Simulation summary

Crystal & Symmetry & Functional & Result \\
\hline
Zr-Cd compound ZrCd & P4/nmm & r²SCAN & nearest neighbours (Cd–Cd) 3.04 Å; nearest neighbours (Zr–Zr) 3.14 Å \\
magnesium indium sulfide (MgIn₂S₄) & P4₁22 & r2SCAN shifted to the HSE06 gap & calculated onset above band gap 0.22 eV; onset of direct absorption at 10 per μm 3.38 eV; direct absorption at 589 nm 0.00 per μm; efficiency of an ideal solar cell 0.5 μm thick by direct absorption 15.2 % \\
SrLaON & P4/mmm & r²SCAN & distance to the next valence band 0.00 eV \\
cerium rhodium oxide (CeRh₂O₅) & Pnma & r²SCAN & nearest neighbours (Rh–O) 2.00 Å; nearest neighbours (Ce–O) 2.20 Å \\